compound  space group  method  remark  ΔH_mix relative to Cu3Cd3P4 (P-43m) and Cu3Mg3P4 (P-43m) [meV atom⁻¹]
Cu3Mg2CdP4  P-42m  LDA  doubtful: it includes the strain energy of another functional's geometry  1.819